First-principles data

Compound & System & Theory & Remark & C 1s BE (vs. E$_{vac}$ of the adsorbate-free surface, one-point calibration to experiment) [eV] \\
\hline
α-cristobalite SiO2(101) with 4.9 single silanols per nm² & C atom (in C4H10Ga; bonded to 2 H, C and Ga; one of 2 alike) of the adsorbed product of the step O-H* + GaEt3 → O-GaEt2* + C2H6, coverage 0.61 per nm² & HSE06 ΔSCF on r2SCAN+rVV10 geometries & its lab check passed, but had no case like this; the product may have lower forms & 289.16 \\